{"compound": "VRuRhGa", "space_group": "F-43m", "method": "DFT-r2SCAN", "interband ε2 (3 eV)": 33, "interband ε2 (5 eV)": 9.7}
{"compound": "HfPdAu", "space_group": "Cmmm", "method": "DFT-r2SCAN", "interband ε2 (0.5 eV)": 29, "interband ε2 (0.75 eV)": 17, "interband ε2 (1 eV)": 13, "interband ε2 (1.25 eV)": 15, "interband ε2 (1.5 eV)": 9.4, "interband ε2 (2 eV)": 8.9}
{"compound": "ZrNi3Ga2", "space_group": "P6_3/mmc", "method": "DFT-r2SCAN", "interband ε2 (3 eV)": 14, "interband ε2 (5 eV)": 8.8}
{"compound": "LaY2Cu3", "space_group": "P4/mmm", "method": "DFT-r2SCAN", "interband ε2 (0.5 eV)": 52, "interband ε2 (0.75 eV)": 43, "interband ε2 (1 eV)": 34, "interband ε2 (1.25 eV)": 17, "interband ε2 (1.5 eV)": 11, "interband ε2 (2 eV)": 8.4}